Calculated properties

Task: estimate the dielectric-dependent r²SCAN hybrid on r²SCAN geometries result for the vacancy Frank partial in silicon carbide (F-43m, no. 216) (Burgers vector 1/3⟨111⟩, line along ⟨110⟩, fault plane (111), lowest core structure found, dipole array with cores 13 Å apart) (remark: not checked against measurements; the cell has little or no gap, so it may not be converged; a split core, whose energy depends on the cell).
Answer: total energy per unit length of dislocation line, E_core + E_el + E_SF, C/Si core average 2.434 eV/Å